Task: estimate the non-spin-polarized r2SCAN+rVV10//rev-vdW-DF2 result for the reaction CH2OH* → CH2* + OH* on Ir(100) (remark: the same calculation in rev-vdW-DF2 missed its lab check; these minima needn't be the lowest).
Answer: forward activation energy from the local minimum immediately preceding the transition state 0.602 eV and reverse activation barrier from the local minimum immediately after the transition state 1.406 eV

Q: What does non-spin-polarized r2SCAN+rVV10//rev-vdW-DF2 in VASP give for the reaction Ti(CH3)2(Cp)* → Ti(CH3)(Cp)* + CH3* on C54-TiSi2(131) (remark: the same calculation in rev-vdW-DF2 missed its lab check; these minima needn't be the lowest)?
A: The forward activation energy from the local minimum immediately preceding the transition state is 0.038 eV and the reverse activation barrier from the local minimum immediately after the transition state is 0.176 eV.